DFT results

According to r2SCAN meta-GGA, amorphous SnSiMgOx (Sn:Si:Mg = 66:20:14) (remark: a learned potential made the glass) has a total dielectric constant (electronic + ionic) of 11.2.
At the r2SCAN meta-GGA level, amorphous silicon zirconium aluminum oxide (Zr/(Si+Zr+Al) = 0.12, Al/(Si+Zr+Al) = 0.1) (remark: a learned potential made the glass) shows a total dielectric constant (electronic + ionic) of 4.93.
According to r2SCAN meta-GGA, amorphous titanium zirconium hafnium oxide (Ti0.5Zr0.32Hf0.18O2) (remark: a learned potential made the glass) has a total dielectric constant (electronic + ionic) of 25.3.
At the r2SCAN meta-GGA level, amorphous GeAsSe (atomic ratio Ge:As:Se = 25:25:50) (remark: a learned potential made the glass) shows a total dielectric constant (electronic + ionic) of 11.1.
At the r2SCAN meta-GGA level, amorphous ZnAlInOx (Zn:Al:In = 69:19:12) (remark: a learned potential made the glass) shows a total dielectric constant (electronic + ionic) of 11.4.
At the r2SCAN meta-GGA level, amorphous Ge–As–Se (21 at.% Ge, 42 at.% As and 37 at.% Se) (remark: a learned potential made the glass) shows a total dielectric constant (electronic + ionic) of 12.8.
According to r2SCAN meta-GGA, amorphous Zr-Ti-Si-O (cation ratio Zr:Ti:Si = 78:15:7) (remark: a learned potential made the glass) has a total dielectric constant (electronic + ionic) of 21.8.
At the r2SCAN meta-GGA level, amorphous Si-Ca-O-N (cation ratio Si:Ca = 84:16, N/(N+O) = 0.18) (remark: a learned potential made the glass) shows a total dielectric constant (electronic + ionic) of 5.85.
According to r2SCAN meta-GGA, amorphous HfTaGeOx (Hf:Ta:Ge = 59:34:7) (remark: a learned potential made the glass) has a total dielectric constant (electronic + ionic) of 17.9.
According to r2SCAN meta-GGA, amorphous SiBZrOx (Si:B:Zr = 59:24:17) (remark: a learned potential made the glass) has a total dielectric constant (electronic + ionic) of 5.70.
According to r2SCAN meta-GGA, amorphous Ge–Sb–S (23 at.% Ge, 11 at.% Sb and 66 at.% S) (remark: a learned potential made the glass) has a total dielectric constant (electronic + ionic) of 7.55.
According to r2SCAN meta-GGA, amorphous Si0.738C0.263:H (20 at.% H, 2.345 g/cc) (remark: a learned potential made the glass) has a total dielectric constant (electronic + ionic) of 14.2.
According to r2SCAN meta-GGA, amorphous Ge42Ti33Nb6Te19 oxide (remark: a learned potential made the glass) has a total dielectric constant (electronic + ionic) of 13.7.
According to r2SCAN meta-GGA, amorphous (Hf0.94Zr0.06)O2 (remark: a learned potential made the glass) has a total dielectric constant (electronic + ionic) of 19.7.
At the r2SCAN meta-GGA level, amorphous Al-Si-O-N (cation ratio Al:Si = 50:50, N/(N+O) = 0.3) (remark: a learned potential made the glass) shows a total dielectric constant (electronic + ionic) of 7.47.
At the r2SCAN meta-GGA level, amorphous Ge23As20In6S51 (remark: a learned potential made the glass) shows a total dielectric constant (electronic + ionic) of 11.0.